Simulation summary

F-covered amorphous HfO₂ (6.7 F atoms/nm²), ligand transfer F* + Zn(CH3)2 → CH3* + ZnF(CH3), which hands CH3 to a top Hf atom (originally bonded to 5 F and 1 O), periodic surface cell, 1.19 nm² in area; r2SCAN+rVV10 (remark: one patch of a glass that a learned potential made; the surface is metastable, as it has a lower form); length of the new C-Hf bond in the product 2.19 Å